DFT results

monoclinic C6H18SSi2 in C2/c (at 2 GPa) was studied in LDA, where its computed Eg equals 5.36 eV.

CeAs5 in P21/m (on the lattice of CeP5) was studied in PBEsol+D4, where its computed Eg equals 0.00 eV.

Within SCAN0, monoclinic HfS3 (hafnium trisulfide) in P21/m (+3% [100] uniaxial strain) is found to have a computed Eg of 2.79 eV. In the lab, unstrained HfS3 (ZrSe3 type, P21/m) shows an optical gap of 2.8 eV (optical absorption).

trigonal SnSb2O6 in P-31m was studied in LDA, where its computed Eg equals 1.00 eV.

Within DD-RSH-CAM, monoclinic C6H8N2O2 in P21/c (at 8 GPa) is found to have a computed Eg of 3.97 eV.

Within HSE06, rock-salt HgTe in Fm-3m (at 2 GPa) is found to have a computed Eg of 0.00 eV. Experimentally, HgTe (phase not stated) at ambient pressure has a band gap of 0.0 eV (zero-gap material).

Within r2SCAN, monoclinic Sn6Ge7Pb3 in Pm is found to have a computed Eg of 0.00 eV.

tetragonal MgAs2O6 in P-421m was studied in HLE17, where its computed Eg equals 0.39 eV.